1. InMnI<sub>3</sub>, slab cut parallel to the (110) plane, film thickness ~8 Å, plane indexed on the ordered lattice, Br replacing the outermost I atoms: hybrid DFT (HSE06) electron affinity χ 3.30 eV
2. Nb<sub>2</sub>Ir<sub>9</sub>Rh (P4/mmm), gold on the iridium site (site 2 of 4), Au doping level: 11.1%: DFT (LDA) density of electronic states g(E) within roughly 0.4 eV on either side of the Fermi level 0.834 states/eV per atom